formula	symmetry	system	functional	remark	result
AuNaRbSb	Ama2, no. 40	-	r2SCAN+D4	without LO-TO splitting	top zone-centre optical mode 183 cm^-1
CaYAu2Ga4	Amm2	-	hybrid DFT (HSE06)	-	calculated band gap 0.00 eV
In6AlAs6Bi	R3m, no. 160	-	PET-MAD-S 1.6 (machine-learned potential)	-	formation enthalpy -0.32 eV per atom
lithium nitride	Pm-3m, no. 221	under uniaxial strain of +2% in the [001] direction	DFT-PBEsol	-	strain energy per atom 1.878 meV per atom; uniaxial normal stress (compression negative) 2.081 GPa
MoPt3	Pmmn	+0.8% biaxial strain in the (100) plane	MEAM (force field)	-	atomic volume 15.0 A^3/atom
Al2MnV	F-43m, no. 216	under uniaxial strain of -1% in the [110] direction	DFT-PBEsol	-	atomic volume 12.6 A^3/atom
GaScMg	P63/mmc, no. 194	-	r2SCAN+D3(BJ)-ATM	-	density of states N(E) averaged over approximately EF ± 0.2 eV 0.201 states/eV per atom
RbHI2	C2/c, no. 15	-	HSE06+BSE	-	binding energy of the lowest Q = 0 exciton 1.354 eV; lowest bright exciton energy 3.837 eV; real part of the complex refractive index at 589 nm with excitonic effects 2.082
AlRuBa2O6	Fm-3m, no. 225	[110], [001] shear strain component = +4.5%	SevenNet-l3i5 (machine-learned potential)	not the ground state	strain energy per atom 8.608 meV per atom; shear stress 4.798 GPa
MoKCl6	R-3, no. 148	-	PET-OMat-S (machine-learned potential)	-	modulus of rigidity (Hill average) 2.95 GPa; Young's modulus (Voigt–Reuss–Hill average) 7.62 GPa; elastic tensor component C11 10.75 GPa; elastic tensor component C12 3.43 GPa; elastic tensor component C13 3.61 GPa; elastic tensor component C33 12.12 GPa
CdKCsO2	C2/m, no. 12	-	DFT-PBEsol	without LO-TO splitting	top zone-centre optical mode 498 cm^-1
PtCaSi2	P63/mmc, no. 194	at the lattice parameters of CaNiSi2	AM05	-	density of states N(E) averaged over approximately EF ± 0.2 eV 0.392 states/eV per atom
BiSbTe3	P2/m, no. 10	at p = 1 GPa	DFT (LDA)	doubtful: the gap is so narrow that the bands may be crossed or inverted	calculated band gap 0.10 eV
Ba2CdO3	P-3m1	-	LDA (VWN)	-	electron effective mass m* 0.34 m_0
TiSSe	P3m1	-	rVV10	-	calculated band gap 0.00 eV
ZnCu2Au	I4/mmm, no. 139	-	PET-OMAD-S (machine-learned potential)	-	atomic volume 13.3 A^3/atom